Computed values

Compound; Symmetry; Method; ΔE_f [eV/atom]
Ca2SeI2; P-3m1; r²SCAN+rVV10; -2.0
La7Ir3; P63mc; GGA-PBE; -0.6
LiFePO5; C2/m; r²SCAN+U; -2.0
ZnCo4S5; R3m; r²SCAN+rVV10; -0.6